Simulation summary

Formula, Space group, Method, Remark, Magnetic moment [μB/atom]
LuCo4B4, P42212, r²SCAN, the magnetic order is undecided, 0.0
Cs3Ag3Sb2, R-3m, r²SCAN, -, 0.0
WCo3B2, R-3m, r²SCAN, -, 0.0
Rb3AsSe4, I-43m, r²SCAN+rVV10, -, 0.0
cubic ZrO2, Fm-3m, r²SCAN, -, 0.0
elpasolite Cs2NaYF6, -, r²SCAN, -, 0.0
NH3S4Cl2, P-1, r²SCAN+D4, -, 0.0
TlBa3InO5Cl2, I4mm, r²SCAN, -, 0.0
TiCl3, Cmcm, GGA-PBE, -, 0.0
Hg2AuS2F, C2, r²SCAN+D4, -, 0.0
RbO3, I4/mcm, r²SCAN, -, 0.0
ScV6Ge4Sb2, P6/mmm, r²SCAN, -, 0.0
Mn3V2O8, R-3m, r²SCAN+U, -, 0.4
CoSiP, Pmn2_1, GGA-PBE, -, 0.0
BaFe2OS2, Pmmn, r²SCAN, -, 0.0
Cs2Na2ZrTe4, C222, r²SCAN+rVV10, -, 0.0